DFT results

Mn substituting for Ru at the Σ5 (310)[001] symmetric tilt grain boundary in CsCl-type RuAl, 1.18 solute atoms per nm²
functional: r2SCAN
minimum Mn-Al distance: 2.46 angstrom
minimum Mn-Ru distance: 2.50 angstrom
manganese solute charge by Bader partitioning: 0.45 e
solute-induced expansion normal to the boundary (relative to the clean boundary): 0.01 angstrom
Mn impurity moment: 3.76 μ_B